DFT results

HSEsol run on KHO in P21/c, (010) surface, 9.8 Å film finished: ionization energy = 5.1 eV